Calculations on a single Mo adatom on Cu(100) with Pd in a quarter of its top layer with r2SCAN+rVV10 (remark: the added element's arrangement is assumed) yield a d_min(adatom–Cu) at the saddle point of the lowest-energy hopping path of 2.48 Å, a transition-state height above the clean surface's topmost atom, for the lowest-barrier hop of 2.02 Å, an atoms-in-molecules (AIM) charge at the saddle point of the minimum-barrier hop of 0.43 e and an unsigned Hirshfeld spin moment of the adatom in the transition state for the easiest hop of 4.37 μ_B.